Simulation summary

compound; system; method; remark; intrinsic coercive field from the path's steepest slope (forward) [MV/cm]; intrinsic coercive field from the path's steepest slope (backward) [MV/cm]
polar orthorhombic (Pca21) ZrO2 with Ti on 6.25% of the cation sites; stress-free, one quasi-random Zr30Ti2O64 cell, uniform polarization reversal through the tetragonal structure; DFT (LDA); "the same calculation in r2SCAN+rVV10 missed its lab check; real films switch at far lower fields"; 9.8; 10.6
polar orthorhombic ZrO2 (space group 29) with cation-site Y at 6.25% and compensating O vacancies on 1.56% of the O sublattice; (111) film, -3% biaxial strain, Zr30Y2O63 SQS cell, homogeneous polarization switching with polar and spacer layers interchanged; DFT (r2SCAN); "the same calculation in r2SCAN+rVV10 missed its lab check; real films switch at far lower fields"; 9.6; 6.2
polar orthorhombic (Pca21) HfO2 with Al on 6.25% of the cation sites and compensating vacancies on 1.56% of the O sites; (001) film at -1% biaxial strain, one quasi-random Hf30Al2O63 cell, uniform polarization reversal through the tetragonal structure; DFT (LDA); "the same calculation in r2SCAN+rVV10 missed its lab check; the tetragonal structure is distorted; real films switch at far lower fields"; 14.8; 9.6
polar orthorhombic (Pca21) HfO2 with La on 3.12% of the cation sites, Sc on 3.12% of the cation sites and compensating vacancies on 1.56% of the O sites; stress-free, one quasi-random Hf30LaScO63 cell, uniform polarization reversal with oxygen crossing the cation planes, through Pbcm; r²SCAN+rVV10; "this method missed its lab check; real films switch at far lower fields"; 17.6; 17.7
O-deficient orthorhombic Pca2_1 HfO2 with uncompensated vacancies on 1.56% of the O sites; (001) film at +2% biaxial strain, Hf32O63 cell, uniform polarization reversal with the polar and spacer layers swapping roles; DFT (LDA); "the same calculation in r2SCAN+rVV10 missed its lab check; real films switch at far lower fields"; 33.2; 27.5
polar orthorhombic HfO2 (space group 29) with cation-site Ca at 3.12% and compensating O vacancies on 1.56% of the O sublattice; (111) film, +2% biaxial strain, Hf31CaO63 SQS cell, homogeneous polarization switching with polar and spacer layers interchanged; DFT (LDA); "the same calculation in r2SCAN+rVV10 missed its lab check; another path to the same state is lower; real films switch at far lower fields"; 17.3; 13.7
wurtzite Al0.67Sc0.33N doped with Si (6.25% of cation sites), charge-compensated by cation vacancies (2.08% of cation sites); σ = 0, Al28Sc16Si3N48 SQS (one configuration), homogeneous P reversal, wurtzite → h-BN-like → inverted wurtzite; DFT (PBEsol); "the same calculation in r2SCAN+rVV10 missed its lab check; real films switch at far lower fields"; 10.7; 13.2
polar orthorhombic (Pca21) ZrO2 with Sc on 6.25% of the cation sites and Nb on 6.25% of the cation sites; stress-free, single Zr28Sc2Nb2O64 special quasirandom structure, collective polarization reversal through the nonpolar tetragonal intermediate; DFT (PBEsol); "the same calculation in r2SCAN+rVV10 missed its lab check; real films switch at far lower fields"; 10.0; 10.8